At the LDA level, the (100) surface of Ta2Mo9 [P-1] (15.5 Å film) shows a density of states within about 0.2 eV of the Fermi level of 0.777 states/eV per atom. At the LDA level, TiNiCu2 [P4/nmm] shows a density of states within about 0.2 eV of the Fermi level of 0.517 states/eV per atom.